First-principles data

Q: What does r²SCAN+rVV10 give for the band of the bend of OH bonded to Si (the lower in wavenumber of 2 such; 2 modes per cell) at the reacting site before the step O-H* + O-HfCl3* → (O)2HfCl2* + HCl (earlier: HfCl4 binds at O-H and loses Cl as HCl) on amorphous SiO₂ with a surface OH density of 4.1 nm⁻² (cell area 1.5 nm²) (remark: not checked against measurements; one small patch, and a learned potential made the glass)?
A: The infrared band strength per cell for out-of-plane polarisation is 16 km/mol.